Calculated properties

According to ωB97M-V//r²SCAN+rVV10, adsorbed AlCl3 on fluorinated bixbyite-phase Y2O3(111) with an F density of 9.3 nm⁻² (adsorbed as the whole molecule, 0.52 per square nanometre) (remark: not checked against measurements; one of several forms of this termination; counts from the monomer, though the vapour can be largely dimers) has an E<sub>ads</sub> (negative for stable adsorption) of -3.35 eV.